## Ca₂ZnMnO₅ (calcium zinc manganese oxide) [Cmc2₁, no. 36]
r2SCAN+U results
modulus of rigidity: 56.7 GPa
elastic modulus: 143 GPa
transverse contraction ratio: 0.26
mass per unit volume: 4.45 g/cm^3
bulk modulus −V(∂P/∂V): 99.5 GPa
A_U: 0.80